Computed values

According to r2SCAN+rVV10, GdHoH2I4 (space group P-6m2) has an average volume per atom of 27 Å³ per atom. At the r²SCAN level, LaCu6Si2 (space group P4/mmm, no. 123) shows an average volume per atom of 15 Å³ per atom. According to r2SCAN+rVV10, AgSn2Sb2 (space group C2/m, no. 12) has a ΔEf of 0.1 eV atom⁻¹. According to r²SCAN, Fe2TaGa (space group Fm-3m) has a mean atoms-in-molecules (AIM) basin volume for Fe of 12.8 Å^3, a mean atoms-in-molecules (AIM) basin volume for Ta of 14.3 Å^3 and a mean atoms-in-molecules (AIM) basin volume for Ga of 13.3 Å^3. According to HSE, Cs2CuNbS4 (space group Fddd, no. 70) has a computed Eg (direct) of 3.37 eV and a computed band gap with SOC of 2.96 eV. According to r²SCAN, MnPd5Bi (space group P4/mmm, no. 123) has a logarithmic volume derivative of the magnetic moment of 0.16 and a bulk modulus of elasticity of 135 GPa. At the r²SCAN level, Ce3In (space group Pm-3m) shows a reflectance at a wavelength of 450 nm of 56 %, a reflectance at a wavelength of 550 nm of 61 %, a reflectance at a wavelength of 633 nm of 66 % and a reflectance at a wavelength of 650 nm of 65 %. At the r²SCAN level, Ti2PtCu3 (space group Fddd, no. 70) shows an ωp of 2.25 eV, a root-mean-square Fermi velocity of 2.51 ×10⁵ m/s, a ρ·λ of 30.0 ×10⁻¹⁶ Ω m², a min. plasma freq. of 1.83 eV, a ħω_p (max) of 2.45 eV and a product of bulk resistivity and mean free path (ρ0λ) along the optimal axis of 27.3 ×10⁻¹⁶ Ω m². According to r²SCAN, Mg3Si2 (space group C2/c, no. 15) has a bulk modulus B0 of 54 GPa. At the r²SCAN level, AgSeO4 (space group P-1) shows a rate of change of the band gap with pressure of 0.3 meV/GPa, a computed band gap volume deformation potential of -0.01 eV, a computed logarithmic volume derivative of the minimum direct bandgap of -0.12 eV, a logarithmic volume derivative of the magnetic moment of -0.04 and a bulk modulus of elasticity of 22.7 GPa. At the r2SCAN+rVV10 level, C8H5NO (space group P21/c, no. 14) shows an effective mass of electrons at an angle of 2° to the crystallographic c axis of 2.5 m_e, a b-axis electron effective mass of 9.1 m_e and a conduction-band effective mass 2° off the bc-plane normal of 14 m_e. At the r²SCAN level, Ag2TeO3 (space group P21/c) shows an E above hull of 32 meV per atom, a crystal binding energy relative to isolated atoms of 3.39 eV atom⁻¹, a crystal density of 7.09 g/cm³ and a formation energy per atom including spin-orbit coupling of -0.627 eV atom⁻¹.